First-principles data

Crystal, Space group, System, Functional, Remark, VBM depth below vacuum [eV]
HgCs2ClBr3, "Immm, No. 71", "(100) face, 5.4 Å thin film", BEEF-vdW, -, 5.77
MgBa2As2, "Cmc2_1, No. 36", "(100) face, 9.1 Å thin film", hybrid DFT (HSE06), -, 3.52
NiScLaS3, "P2_1/m, No. 11", "(010) face, 7.5 Å thin film", r²SCAN+rVV10, -, 4.01
In2Se, "C2/m, No. 12", "(001) face, 12.2 Å thin film", hybrid DFT (HSE06), -, 4.29
BaGeOsO6, "P312, No. 149", "(11-20) face, 5.2 Å thin film", r²SCAN+rVV10, -, 5.80
GdAlO3 perovskite, Pnma, "(100) surface, 8.0 Å film", HSE12s, -, 7.44
CdZn2SeTe2, I-4m2, "(100) surface, 8.6 Å film", HSEsol, -, 5.76
ZnLiKTe2, "C2/m, No. 12", "(100) face, 12.0 Å thin film", DFT (r2SCAN), -, 4.39
AuBa2O2Br, "R-3m, No. 166", "(11-20) face, 4.3 Å thin film", SCAN+rVV10, -, 3.73
Tl2Se5, "C2/m, No. 12", "(110) face, 12.3 Å thin film", DFT (r2SCAN), doubtful: this method may have relaxed the cell to another structure than the given one, 4.43
RbCdIrCl6, P312, "(11-20) surface, 6.5 Å film", r²SCAN+rVV10, -, 6.50
Ga2PAs, "P2_1/m, No. 11", "(010) face, 13.7 Å thin film", DFT-PBEsol, -, 4.88
HfTiS2Se2, -, sheet, GAM, doubtful, 5.64
NbS2H, "R3m, No. 160", "2D sheet, 2-layer", DFT (r2SCAN), -, 6.52
PbIn2F4, "I4/mmm, No. 139", "2D sheet, 3-layer", r²SCAN+rVV10, -, 4.73
Hf3PtS8, -, "neutral S vacancy (site 2 of 4) in a sheet, 36-atom cell", r²SCAN+D3(BJ), -, 6.00